First-principles data

- Ti₅Ge₂Sb (space group No. 140): DFT-HSE06 electronic DOS in a window of about ±0.4 eV centered on the Fermi energy 0.694 states/eV per atom
- V₂MoCo (space group No. 225), point defect v_Mo[0], 32-atom simulation cell: DFT-r2SCAN average outward breathing displacement of the defect's nearest neighbours -0.109 Å, largest displacement magnitude among host-lattice atoms 0.109 Å
- Nb₃V₃Fe₂ (space group No. 69): MACE-MPA-0 (machine-learned potential) Hill-averaged shear modulus G_H 70.31 GPa, Hill-averaged Young's modulus 191.2 GPa, highest phonon frequency at q = 0 for the cell used in the calculation 291.8 1/cm, E_mix (ref. Nb₃Fe and V₃Fe, both P4/mmm) 55.74 meV per atom, ν_H 0.360, longitudinal wave velocity of the polycrystalline aggregate 6.476 km/s
- ScIn2N3 (space group Immm): DFT-HSE06 a-axis length 3.252 Å, unit cell dimension b 4.626 Å, lattice parameter c 9.667 Å, density ρ 7.231 g/cc, mean distance to the closest neighbouring atom 2.274 Å, separation of the closest pair of atoms 2.256 Å
- Sn₂Si₆C₇Ge (space group No. 8), point defect As_C (site 2 of 7), 1-in-14 replacement: DFT-r2SCAN energy of substitution 3.09 eV
- CaNi₂Pd₂Ga₆ (space group No. 38): DFT-r2SCAN theoretical E_g 0.00 eV
- Sc₄GeAsTe₂ (space group No. 10), point defect Ge_Sc[0] (next to 1 As, 2 Ge and 3 Te), 32 atoms per supercell, pure elements as reference: DFT-PBEsol energy of formation 2.57 eV
- Ti₂Ta₂Co (space group No. 139): DFT-PBEsol DOS spin polarization near E_F -1.39 %, largest atomic spin magnetic moment 0.406 μ_B
- TiNi₂(101̄0) (space group No. 194), 8.1 Å thick: HSE03 theoretical E_g 0.00 eV
- tetragonal SrCuO₂, point defect Mg_Sr, 1-in-8 replacement: DFT-HSE06 (remark: doubtful: it includes the strain energy of another functional's geometry) energy of substitution 1.91 eV
- TaIr₂Cu(100) (space group No. 139), 5.9 Å thick: DFT-HSE06 electronic DOS in a window of about ±0.2 eV centered on the Fermi energy 0.453 states/eV per atom
- LiN₃(112̄0) (space group No. 166), 9.7 Å thick: LAK electron affinity χ 2.15 eV
- SrMg₂Zn₂In₂(112̄0) (space group No. 166), 9.2 Å thick: DFT-HSE06 (remark: doubtful: it includes the strain energy of another functional's geometry) surface energy 0.72 J m-2
- Au2InBi (space group P-6m2): DFT-HSE06 electronic DOS in a window of about ±0.4 eV centered on the Fermi energy 0.318 states/eV per atom
- LiBaP (space group No. 187), point defect V_Li[0], 54-atom simulation cell: DFT-r2SCAN (remark: doubtful: the moment doesn't fit the electron count, so bands are partly filled on this k-mesh) net spin magnetization integrated over the cell 0.750 μ_B, largest atomic spin magnetic moment 0.095 μ_B
- Sc₈P₃S₄ (space group No. 12), point defect V_P[0] (site 2 of 2), 30 atoms per supercell, pure elements as reference: r²SCAN+rVV10 (remark: doubtful: it includes the strain energy of another functional's geometry) energy of formation 3.85 eV
- K₄CdBr₆ (space group No. 167): DFT-HSE06 theoretical widest gap in the density of states around E_F 4.483 eV, theoretical energy gap between occupied and unoccupied states 4.483 eV
- 6R-TaS₂: HSE06+D3(BJ) electronic DOS in a window of about ±0.4 eV centered on the Fermi energy 0.404 states/eV per atom
- Sc₂PdSi₂(100) (space group No. 127), 12.6 Å thick: DFT-r2SCAN electronic DOS in a window of about ±0.2 eV centered on the Fermi energy 0.595 states/eV per atom
- Zn₂SiO₄-II, point defect Ag_Si, 1-in-8 replacement: r²SCAN+D3(BJ) theoretical widest gap in the density of states around E_F 1.925 eV, theoretical energy gap between occupied and unoccupied states 0.661 eV [experiment: undoped Zn2SiO4 (willemite, R-3): band gap 5.4 eV]
- Pd₃Cu₄ (space group No. 148): WC (remark: doubtful) electronic DOS in a window of about ±0.4 eV centered on the Fermi energy 0.590 states/eV per atom
- CsInVCl₆ (space group No. 149): r²SCAN+rVV10 (remark: not the ground state) largest atomic spin magnetic moment 2.564 μ_B
- MoW₃Cr₉ (space group No. 160): DFT-r2SCAN V/N 12.9 Å3/atom
- antiperovskite Ca3SnO (space group Pm-3m), Br substituting for O, 1 in 8: DFT (LDA) (remark: doubtful: it includes the strain energy of another functional's geometry) energy of substitution 5.43 eV
- CoAu₂In₂ (space group No. 156), point defect Ga_Au (11-fold site), 1-in-12 replacement: HSEsol electronic DOS in a window of about ±0.4 eV centered on the Fermi energy 0.246 states/eV per atom, largest atomic spin magnetic moment 2.007 μ_B
- Cd₃S₂Se (space group No. 146), point defect Sb_Se (site 2 of 2), 1-in-4 replacement: r²SCAN+D3(BJ) net spin magnetization integrated over the cell 1 μ_B, largest atomic spin magnetic moment 0.252 μ_B
- Sr₃Fe₂PbO₉ (space group No. 164): DFT-PBEsol magnetic moment 0.44 μB/atom
- CaMg4Sn3 (space group P4/mmm), Cd substituting for Mg, 6.25% Cd: DFT-HSE06 electronic DOS in a window of about ±0.4 eV centered on the Fermi energy 0.170 states/eV per atom
- Nb3Rh (space group Pm-3n), Co substituting for Rh, 1 in 8: DFT-HSE06 energy of substitution 2.09 eV
- Y3RhAl3Sn2 (space group P-62m): DFT-r2SCAN theoretical E_g 0.00 eV
- Mg3Y3Rh2Zn (space group P31m), neutral O interstitial, 27-atom cell: DFT-r2SCAN largest displacement magnitude among host-lattice atoms 0.201 Å
- PdN₂O₆, point defect V_O[0] (site 1 of 3) in a sheet, 36 atoms per supercell, pure elements as reference: DFT-PBEsol energy of formation 0.94 eV